We ran GGA-PBEsol on RaAg₂SiSe₄(010) surface in I222, #23 (10.9 Å thick) and found that its EA is 3.71 eV.